r²SCAN predicts that Ba substituting for Al (BaAl) in cubic AlP has a nearest-neighbor Ba-P distance (charge state +3) of 3.01 Å, a distance of the Ba atom from the lattice site, charge +3 of 0.96 Å, a nearest-neighbor Ba-P distance (charge state +1) of 2.87 Å, a distance of the Ba atom from the lattice site, charge +1 of 1.02 Å, a nearest-neighbor Ba-P distance (charge state 0) of 2.81 Å and a distance of the Ba atom from the lattice site, charge 0 of 0.91 Å.